First-principles data

- Sn diffusion along the coincidence interface of Mo(001) with TiN(001), matched at 8:9 surface cells, rotated by 45°, TiN strained by -0.7% and -0.7%: DFT (r2SCAN) (remark: this method missed its lab check; an idealized interface) energy of the substitutional Sn above the most stable state of Sn there 0.00 eV, energy of the pair of substitutional Sn and a vacancy on Mo sites above the most stable state of Sn there 0.49 eV, energy of the Sn interstitial or interstitialcy above the most stable state of Sn there 2.23 eV
- Sn diffusion along the coincidence interface of Cu(111) with Ta-terminated trigonal Ta2N(0001), matched at 13:9 surface cells, rotated by 13.9°, Ta2N strained by -1.2% and -1.2%: RPBE (remark: the same calculation in r2SCAN missed its lab check; an idealized interface) energy of the substitutional Sn above the most stable state of Sn there 0.00 eV, energy of the pair of substitutional Sn and a vacancy on Cu sites above the most stable state of Sn there 0.30 eV